With HSE03, we obtain for Co2Ag2Ru (I4mm) a magnetic moment of 1.14 μB/atom.